r²SCAN+rVV10 run on cobalt-doped Hf0.5Zr0.5O2 in the polar Pca2_1 phase, Co on 6.25% of cation sites with compensating V_O on 3.12% of O sites, zero stress, single Hf15Zr15Co2O62 SQS, single domain, axis 1 ∥ long axis, axis 3 ∥ P (fluorite reference) (remark: not checked against measurements) finished: C44 = 74 GPa, C55 = 77 GPa, C66 = 104 GPa
LDA run on polar o-HfO2 co-doped on the cation sublattice with Gd (6.25%) and Ta (6.25%), zero stress, single Hf28Gd2Ta2O64 SQS, single domain, axis 1 ∥ long axis, axis 3 ∥ P (fluorite reference) (remark: not checked against measurements) finished: C44 = 93 GPa, C55 = 97 GPa, C66 = 138 GPa
HSE06 run on chromium-doped Hf0.5Zr0.5O2 in the polar Pca2_1 phase, Cr on 12.5% of cation sites with compensating V_O on 3.12% of O sites, zero stress, single Hf14Zr14Cr4O62 SQS, single domain, axis 1 ∥ long axis, axis 3 ∥ P (fluorite reference) (remark: not checked against measurements) finished: C44 = 84 GPa, C55 = 53 GPa, C66 = 107 GPa
r²SCAN+rVV10 run on polar orthorhombic (Pca21) ZrO2 with Al on 6.25% of the cation sites and compensating vacancies on 1.56% of the O sites, (001) film at -2% biaxial strain, one quasi-random Zr30Al2O63 cell, single domain, axis 1 the long one and 3 along the polarization as counted from fluorite (remark: not checked against measurements) finished: C44 = 71 GPa, C55 = 71 GPa, C66 = 115 GPa
r²SCAN+rVV10 run on polar o-Hf0.5Zr0.5O2 with 6.25% of the cations replaced by Ge, (111) film with εxx = εyy = 0% in the film plane, one quasirandom Hf15Zr15Ge2O64 supercell, monodomain, index 1 for the long axis, index 3 for the polarization direction relative to fluorite (remark: not checked against measurements) finished: C44 = 86 GPa, C55 = 70 GPa, C66 = 112 GPa
r²SCAN run on polar orthorhombic (Pca2_1) Hf0.5Zr0.5O2, Al on 6.25% of cation sites, Ga on 6.25% of cation sites, compensating O vacancies on 3.12% of O sites, zero stress, single Hf14Zr14Al2Ga2O62 SQS, single domain, axis 1 ∥ long axis, axis 3 ∥ P (fluorite reference) (remark: not checked against measurements; the polar phase is strongly distorted) finished: C44 = 67 GPa, C55 = 48 GPa, C66 = 77 GPa
r²SCAN+rVV10 run on polar o-HfO2 co-doped on the cation sublattice with In (6.25%) and Nb (6.25%), zero stress, single Hf28In2Nb2O64 SQS, single domain, axis 1 ∥ long axis, axis 3 ∥ P (fluorite reference) (remark: not checked against measurements) finished: C44 = 95 GPa, C55 = 94 GPa, C66 = 135 GPa
r²SCAN run on yttrium-doped Hf0.25Zr0.75O2 in the polar Pca2_1 phase, Y on 12.5% of cation sites with compensating V_O on 3.12% of O sites, zero stress, single Zr21Hf7Y4O62 SQS, single domain, axis 1 ∥ long axis, axis 3 ∥ P (fluorite reference) (remark: not checked against measurements; a more distorted form of the stress-free polar phase is lower) finished: C44 = 62 GPa, C55 = 61 GPa, C66 = 96 GPa
r²SCAN run on magnesium-doped HfO2 in the polar Pca2_1 phase, Mg on 6.25% of cation sites with compensating V_O on 3.12% of O sites, zero stress, single Hf30Mg2O62 SQS, single domain, axis 1 ∥ long axis, axis 3 ∥ P (fluorite reference) (remark: not checked against measurements) finished: C44 = 81 GPa, C55 = 80 GPa, C66 = 109 GPa
r²SCAN run on gadolinium-doped ZrO2 in the polar Pca2_1 phase, Gd on 6.25% of cation sites with compensating V_O on 1.56% of O sites, (001) film with εxx = εyy = +2% in the film plane, one quasirandom Zr30Gd2O63 supercell, monodomain, index 1 for the long axis, index 3 for the polarization direction relative to fluorite (remark: not checked against measurements) finished: C44 = 71 GPa, C55 = 52 GPa, C66 = 83 GPa
r²SCAN+rVV10 run on lanthanum-doped HfO2 in the polar Pca2_1 phase, La on 6.25% of cation sites with compensating V_O on 1.56% of O sites, (111) film with εxx = εyy = +2% in the film plane, one quasirandom Hf30La2O63 supercell, monodomain, index 1 for the long axis, index 3 for the polarization direction relative to fluorite (remark: not checked against measurements) finished: C44 = 82 GPa, C55 = 62 GPa, C66 = 101 GPa
HSE06 run on polar orthorhombic (Pca21) HfO2 with Dy on 12.5% of the cation sites and compensating vacancies on 3.12% of the O sites, stress-free, one quasi-random Hf28Dy4O62 cell, single domain, axis 1 the long one and 3 along the polarization as counted from fluorite (remark: not checked against measurements) finished: C44 = 80 GPa, C55 = 59 GPa, C66 = 103 GPa
r²SCAN run on strontium-doped ZrO2 in the polar Pca2_1 phase, Sr on 3.12% of cation sites with compensating V_O on 1.56% of O sites, (001) film with εxx = εyy = +1% in the film plane, one quasirandom Zr31SrO63 supercell, monodomain, index 1 for the long axis, index 3 for the polarization direction relative to fluorite (remark: not checked against measurements) finished: C44 = 79 GPa, C55 = 66 GPa, C66 = 97 GPa
HSE06 run on iron-doped ZrO2 in the polar Pca2_1 phase, Fe on 18.8% of cation sites with compensating V_O on 4.69% of O sites, zero stress, single Zr26Fe6O61 SQS, single domain, axis 1 ∥ long axis, axis 3 ∥ P (fluorite reference) (remark: not checked against measurements) finished: C44 = 67 GPa, C55 = 35 GPa, C66 = 77 GPa
r²SCAN+rVV10 run on polar o-ZrO2 co-doped on the cation sublattice with Ca (6.25%) and W (6.25%), zero stress, single Zr28Ca2W2O64 SQS, single domain, axis 1 ∥ long axis, axis 3 ∥ P (fluorite reference) (remark: not checked against measurements) finished: C44 = 82 GPa, C55 = 80 GPa, C66 = 115 GPa
PBEsol run on polar orthorhombic (Pca21) HfO2 with Sc on 6.25% of the cation sites and Ta on 6.25% of the cation sites, stress-free, one quasi-random Hf28Sc2Ta2O64 cell, single domain, axis 1 the long one and 3 along the polarization as counted from fluorite (remark: not checked against measurements) finished: C44 = 90 GPa, C55 = 90 GPa, C66 = 131 GPa
LDA run on polar orthorhombic (Pca21) HfO2 with N on 1.56% of the anion sites and F on 1.56% of the anion sites, cell and ions relaxed to zero stress, Hf32O62NF cell, single-domain state, 1 along the long axis, 3 along P measured from the fluorite phase (remark: not checked against measurements) finished: C44 = 95 GPa, C55 = 101 GPa, C66 = 141 GPa
r²SCAN+rVV10 run on lanthanum-doped Hf0.5Zr0.5O2 in the polar Pca2_1 phase, La on 6.25% of cation sites with compensating V_O on 1.56% of O sites, (111) film with εxx = εyy = -2% in the film plane, one quasirandom Hf15Zr15La2O63 supercell, monodomain, index 1 for the long axis, index 3 for the polarization direction relative to fluorite (remark: not checked against measurements) finished: C44 = 88 GPa, C55 = 72 GPa, C66 = 109 GPa
LDA run on polar o-HfO2 co-doped on the cation sublattice with La (6.25%) and Ta (6.25%), (001) film with εxx = εyy = +2% in the film plane, one quasirandom Hf28La2Ta2O64 supercell, monodomain, index 1 for the long axis, index 3 for the polarization direction relative to fluorite (remark: not checked against measurements) finished: C44 = 87 GPa, C55 = 76 GPa, C66 = 110 GPa
r²SCAN+rVV10 run on yttrium-doped HfO2 in the polar Pca2_1 phase, Y on 6.25% of cation sites with compensating V_O on 1.56% of O sites, zero stress, single Hf30Y2O63 SQS, single domain, axis 1 ∥ long axis, axis 3 ∥ P (fluorite reference) (remark: not checked against measurements) finished: C44 = 92 GPa, C55 = 87 GPa, C66 = 125 GPa
PBEsol run on aluminum-doped Hf0.5Zr0.5O2 in the polar Pca2_1 phase, Al on 12.5% of cation sites with compensating V_O on 3.12% of O sites, (001) film with εxx = εyy = 0% in the film plane, one quasirandom Hf14Zr14Al4O62 supercell, monodomain, index 1 for the long axis, index 3 for the polarization direction relative to fluorite (remark: not checked against measurements; the polar phase is strongly distorted; a more distorted form of the stress-free polar phase is lower; linear only in small strains) finished: C44 = 71 GPa, C55 = 29 GPa, C66 = 59 GPa
r²SCAN+rVV10 run on polar orthorhombic (Pca21) HfO2 with Al on 6.25% of the cation sites and compensating vacancies on 1.56% of the O sites, with the dopants filling adjacent cation planes in turn, normal to the polar phase's b axis, stress-free, Hf30Al2O63 cell, single domain, axis 1 the long one and 3 along the polarization as counted from fluorite (remark: not checked against measurements) finished: C44 = 86 GPa, C55 = 73 GPa, C66 = 116 GPa
r²SCAN+rVV10 run on polar o-HfO2 with 6.25% of the cations replaced by Ti, zero stress, single Hf30Ti2O64 SQS, single domain, axis 1 ∥ long axis, axis 3 ∥ P (fluorite reference) (remark: not checked against measurements) finished: C44 = 96 GPa, C55 = 93 GPa, C66 = 138 GPa
r²SCAN+rVV10 run on polar o-HfO2 with 6.25% of the cations replaced by Si, (111) film with εxx = εyy = -2% in the film plane, one quasirandom Hf30Si2O64 supercell, monodomain, index 1 for the long axis, index 3 for the polarization direction relative to fluorite (remark: not checked against measurements) finished: C44 = 91 GPa, C55 = 53 GPa, C66 = 117 GPa
PBEsol run on polar orthorhombic (Pca21) Hf0.5Zr0.5O2, (101) film with εxx = εyy = 0% in the film plane, one quasirandom Hf16Zr16O64 supercell, monodomain, index 1 for the long axis, index 3 for the polarization direction relative to fluorite (remark: not checked against measurements) finished: C44 = 87 GPa, C55 = 89 GPa, C66 = 128 GPa
r²SCAN+rVV10 run on Ta-doped polar orthorhombic (Pca2_1) HfO2 with Ta on 12.5% of the cation sites and compensating vacancies on 3.12% of the cation sites, zero stress, single Hf27Ta4O64 SQS, single domain, axis 1 ∥ long axis, axis 3 ∥ P (fluorite reference) (remark: not checked against measurements) finished: C44 = 90 GPa, C55 = 94 GPa, C66 = 134 GPa
r²SCAN+rVV10 run on scandium-doped HfO2 in the polar Pca2_1 phase, Sc on 12.5% of cation sites with compensating V_O on 3.12% of O sites, (111) film with εxx = εyy = +2% in the film plane, one quasirandom Hf28Sc4O62 supercell, monodomain, index 1 for the long axis, index 3 for the polarization direction relative to fluorite (remark: not checked against measurements) finished: C44 = 71 GPa, C55 = 69 GPa, C66 = 104 GPa
LDA run on vacancy-compensated HfO2:Y (space group Pca21, 12.5 at.% Y on a cation basis, 3.12% of O sites empty, dopants filling neighboring cation planes ⊥ c in turn), cell and ions relaxed to zero stress, Hf28Y4O62 cell, single-domain state, 1 along the long axis, 3 along P measured from the fluorite phase (remark: not checked against measurements; a more distorted form of the stress-free polar phase is lower) finished: C44 = 84 GPa, C55 = 84 GPa, C66 = 113 GPa
r²SCAN+rVV10 run on polar orthorhombic (Pca21) ZrO2, (011) film at 0% biaxial strain, single domain, axis 1 the long one and 3 along the polarization as counted from fluorite (remark: not checked against measurements) finished: C44 = 88 GPa, C55 = 90 GPa, C66 = 127 GPa
PBEsol run on polar orthorhombic (Pca21) Hf0.25Zr0.75O2 with Ge on 6.25% of the cation sites, stress-free, one quasi-random Zr23Hf7Ge2O64 cell, single domain, axis 1 the long one and 3 along the polarization as counted from fluorite (remark: not checked against measurements) finished: C44 = 76 GPa, C55 = 64 GPa, C66 = 102 GPa
PBEsol run on calcium-doped ZrO2 in the polar Pca2_1 phase, Ca on 3.12% of cation sites with compensating V_O on 1.56% of O sites, (001) film with εxx = εyy = -2% in the film plane, one quasirandom Zr31CaO63 supercell, monodomain, index 1 for the long axis, index 3 for the polarization direction relative to fluorite (remark: not checked against measurements) finished: C44 = 80 GPa, C55 = 85 GPa, C66 = 124 GPa
r²SCAN run on polar orthorhombic (Pca21) Hf0.5Zr0.5O2 with Ga on 6.25% of the cation sites and compensating vacancies on 1.56% of the O sites, (111) film at +1% biaxial strain, one quasi-random Hf15Zr15Ga2O63 cell, single domain, axis 1 the long one and 3 along the polarization as counted from fluorite (remark: not checked against measurements) finished: C44 = 74 GPa, C55 = 57 GPa, C66 = 97 GPa